- LaNiAl (P2₁/c), Ga_{Al}, 1 in 8: AM05 electronic density of states near the Fermi level (within about 0.4 eV) 0.610 states/eV per atom
- Hg₂ZnS₂Se (Cm): PBEsol calculated energy gap between occupied and unoccupied states 0.000 eV
- Hf₃PTe₃ (P2₁/m), Se_{Te} (4-fold site), 1 in 12: r²SCAN energy of substitution -0.76 eV
- WSTe (Pmma), sheet, 3 layers: TASK EA 3.46 eV